Simulation summary

Al4BPAs4 (space group Imm2)
functional: DFT (r2SCAN)
average volume per atom: 20 Å^3/atom